Calculated properties

formula & symmetry & case & theory & result \\
\hline
Sr2EuSbBr3 & P4/mmm & - & r2SCAN with spin–orbit coupling & magnetocrystalline anisotropy energy per unit volume -0.41 MJ/m³; anisotropy energy E$_{ani}$ -0.66 meV per magnetic atom \\
Sn$_{3}$Ir$_{2}$Y$_{3}$ & Cmcm & 193Ir Mössbauer parameters & DFT (r2SCAN) & quadrupole splitting ΔE$_{Q}$ of Ir 3.27 mm/s; V$_{zz}$ at the Ir nucleus 21.1 ×10²¹ V/m²; electric field gradient asymmetry η at the iridium nucleus 0.21 \\
GdLaCs$_{2}$S$_{4}$ & P-3m1 & - & r2SCAN with spin–orbit coupling & gadolinium orbital moment m$_{orb}$ for the [−0.07 −0.13 1] spin direction 0.019 Bohr magnetons; m$_{orb}$(Gd) for M ∥ a 0.017 Bohr magnetons \\
Al$_{2}$GaCu$_{3}$Se$_{6}$ & C2 & hole carriers & HSE06 with spin–orbit coupling & maximum PF/τ at 600 K 32 ×10¹⁰ W/(m K² s); maximum PF/τ at 900 K 54 ×10¹⁰ W/(m K² s) \\
AuV$_{2}$TaN & P4/mmm & - & DFT (r2SCAN) & V$_{zz}$ at the Au nucleus 9.84 ×10²¹ V/m²; electric field gradient asymmetry η at the gold nucleus 0.41; modulus of the gold nuclear quadrupole coupling e²Qq/h 130 MHz; highest nuclear quadrupole resonance frequency of gold 66.9 MHz \\
KAuI$_{4}$O$_{12}$ & P1 & - & DFT (r2SCAN) & V$_{zz}$ at the Au nucleus 13.6 ×10²¹ V/m²; electric field gradient asymmetry η at the gold nucleus 0.18 \\
AuAg$_{2}$PdMg$_{4}$ & R-3m & - & DFT (r2SCAN) & V$_{zz}$ at the Au nucleus 2.73 ×10²¹ V/m²; electric field gradient asymmetry η at the gold nucleus 0.00; modulus of the gold nuclear quadrupole coupling e²Qq/h 36.1 MHz; highest nuclear quadrupole resonance frequency of gold 18.0 MHz \\
PuGd$_{6}$O$_{12}$ & R-3 & - & DFT (r2SCAN) & absolute value of the spin moment μ$_{S}$ at the Gd site (SOC included) 6.80 Bohr magnetons; absolute value of the spin moment μ$_{S}$ at the Pu site (SOC included) 1.90 Bohr magnetons \\
Al$_{2}$Ni$_{9}$V & P4/mmm & - & r2SCAN with spin–orbit coupling & magnetocrystalline anisotropy energy per unit volume 0.0088 MJ/m³; anisotropy energy E$_{ani}$ 0.0014 meV per magnetic atom \\
Mn2Ni2IrPtAl2 & P-4m2 & - & DFT (r2SCAN) & modulus of the iridium nuclear quadrupole coupling e²Qq/h 13.0 MHz; highest nuclear quadrupole resonance frequency of iridium 6.51 MHz; V$_{zz}$ at the Pt nucleus 1.49 ×10²¹ V/m²; electric field gradient asymmetry η at the platinum nucleus 0.00 \\
YCu2ScO2Se2 & P4mm & - & HSE06 with spin–orbit coupling & thermopower S (undoped, T = 900 K) 146 uV/K \\
AuMnSb$_{2}$ & Pm & 197Au Mössbauer parameters & DFT (r2SCAN) & quadrupole splitting ΔE$_{Q}$ of Au -0.32 mm/s; V$_{zz}$ at the Au nucleus -2.97 ×10²¹ V/m²; electric field gradient asymmetry η at the gold nucleus 0.17 \\